Ga4Sr (space group I4/mmm) / GGA-PBE / total magnetic moment per atom: 0.00 μB/atom
selenium oxydibromide (space group Cm) / r²SCAN+D4 / total magnetic moment per atom: 0.00 μB/atom
Cs2SiTe3O12 (space group R-3m) / r2SCAN meta-GGA / total magnetic moment per atom: 0.00 μB/atom
potassium metathioborate (space group R-3c) / r²SCAN+rVV10 / total magnetic moment per atom: 0.00 μB/atom